r2SCAN on HSE06 geometries run on beta-gallium oxide (space group C2/m, No. 12), substitutional Zn on the Ga site paired with substitutional N on the O site, charge +2, spin 1, on the Ga site with 4 O at a mean 1.84 Å and the O site with 3 Ga at a mean 1.91 Å, about C1 symmetry, nucleus: O with 1 N at 1.27 Å and 1 Ga at 2.05 Å, 1.27 Å from the atom with the most spin (remark: the ground state is unsure) finished: quadrupole coupling eQVzz/h of ¹⁷O = -8.47 MHz, net spin on the atom (in its Voronoi cell) = 0.422 electrons
DD-PBE0 on HSE06 geometries run on alpha-alumina (space group R-3c, No. 167), Cu interstitial defect paired with substitutional N on the O site, charge +3, spin 3/2, about C1 symmetry, nucleus: O with 4 Al at 1.90 to 2.13 Å and 1 Cu at 1.92 Å, 2.74 Å from the atom with the most spin, mean of 2 alike (remark: the sign means little, as η is near 1) finished: quadrupole coupling eQVzz/h of ¹⁷O = -2.98 MHz
r2SCAN on HSE06 geometries run on rock-salt magnesium oxide, O vacancy paired with substitutional Ti on the Mg site, charge 0, spin 1, about C4v symmetry, nucleus: O with 5 Mg at 2.08 to 2.10 Å and 1 Ti at 2.27 Å, 2.27 Å from the atom with the most spin finished: quadrupole coupling eQVzz/h of ¹⁷O = -0.37 MHz, net spin on the atom (in its Voronoi cell) = 0.033 electrons
r2SCAN on HSE06 geometries run on HfZrO4 (HZO) (space group Pc, No. 7), substitutional Ti on the Hf site paired with substitutional La on the Hf site, polar orthorhombic phase, Hf and Zr in alternate (001) planes, charge 0, spin 1/2, about C1 symmetry, nucleus: O with 2 Hf at 2.05 to 2.13 Å and 1 Zr at 2.18 Å, 2.68 Å from the atom with the most spin (remark: a lower, rearranged state exists) finished: quadrupole coupling eQVzz/h of ¹⁷O = 0.82 MHz, net spin on the atom (in its Voronoi cell) = 0.051 electrons
r2SCAN on HSE06 geometries run on cubic Y2O3 (space group Ia-3), Fe on Y's site, charge +1, spin 2, on the Y site with 6 O at a mean 2.28 Å, about Ci symmetry, nucleus: O with 1 Fe at 1.94 Å and 3 Y at 2.39 to 2.42 Å, 1.94 Å from the atom with the most spin, mean of 2 alike finished: quadrupole coupling eQVzz/h of ¹⁷O = -5.12 MHz, net spin on the atom (in its Voronoi cell) = 0.043 electrons
r2SCAN on HSE06 geometries run on alpha-quartz SiO2 (space group P3221), S on O's site next to interstitial F, charge 0, spin 1/2, about C1 symmetry, nucleus: O with 2 Si at 1.61 to 1.62 Å, 2.88 Å from the atom with the most spin finished: quadrupole coupling eQVzz/h of ¹⁷O = -5.19 MHz, net spin on the atom (in its Voronoi cell) = 0.029 electrons
DD-PBE0 on HSE06 geometries run on monoclinic hafnium oxide, substitutional W on the Hf site paired with substitutional S on the O site, charge +1, spin 1/2, on the O site with 4 Hf at a mean 2.20 Å, about C1 symmetry, nucleus: O with 1 W at 1.95 Å and 2 Hf at 2.10 Å, 1.95 Å from the atom with the most spin (remark: the sign means little, as η is near 1) finished: quadrupole coupling eQVzz/h of ¹⁷O = -2.02 MHz
PBEsol on HSE06 geometries run on ZrSiO4 (zirconium silicate) (space group I41/amd, No. 141), H interstitial defect paired with substitutional Al on the Si site, charge -1, spin 1/2, about C1 symmetry, nucleus: O with 1 Si at 1.60 Å and 2 Zr at 2.19 to 2.20 Å, 2.19 Å from the atom with the most spin (remark: this charge is never the stable one; the sign means little, as η is near 1) finished: quadrupole coupling eQVzz/h of ¹⁷O = -2.38 MHz
r2SCAN on HSE06 geometries run on rutile TiO2 (space group P42/mnm), Mg on Ti's site next to interstitial H, charge 0, spin 1/2, about C1 symmetry, nucleus: O with 1 Mg at 2.09 Å and 2 Ti at 2.09 Å, with the most spin (remark: this charge is never the stable one) finished: quadrupole coupling eQVzz/h of ¹⁷O = -13.5 MHz, net spin on the atom (in its Voronoi cell) = 0.819 electrons
r2SCAN on HSE06 geometries run on α-quartz germanium dioxide, substitutional Y on the Ge site paired with substitutional Y on the Ge site, charge -1, spin 1/2, about C1 symmetry, nucleus: O with 2 Ge at 1.73 to 1.80 Å, 2.53 Å from the atom with the most spin (remark: this charge is never the stable one) finished: quadrupole coupling eQVzz/h of ¹⁷O = -7.08 MHz, net spin on the atom (in its Voronoi cell) = 0.054 electrons
r2SCAN on HSE06 geometries run on HfSiO4 (hafnium silicate) (space group I41/amd, No. 141), Si-on-Hf antisite defect paired with substitutional B on the Si site, charge -2, spin 1/2, about Cs symmetry, nucleus: O with 2 Si at 1.63 to 1.80 Å and 1 Hf at 2.38 Å, 1.8 Å from the atom with the most spin finished: quadrupole coupling eQVzz/h of ¹⁷O = -4.22 MHz, net spin on the atom (in its Voronoi cell) = 0.051 electrons
DD-PBE0 on HSE06 geometries run on monoclinic zirconia (space group P21/c, No. 14), substitutional Pd on the Zr site, charge +2, spin 1, about C1 symmetry, nucleus: O with 3 Zr at 2.06 to 2.14 Å, 4.75 Å from the atom with the most spin (remark: a lower, rearranged state exists; the sign means little, as η is near 1) finished: quadrupole coupling eQVzz/h of ¹⁷O = -0.63 MHz